## wurtzite-stannite HgCu2GeS4
HSE results
calculated least direct gap: 1.19 eV
observed: band gap 1.6 eV (high-temperature orthorhombic)